crystal  symmetry  method  imaginary dielectric function ε$_{2}$ (interband only) at 3 eV  imaginary dielectric function ε$_{2}$ (interband only) at 5 eV
Ca$_{2}$ScPt$_{3}$Si$_{4}$  P$\bar{4}$m2, tetragonal  DFT (r2SCAN)  8.4  7.2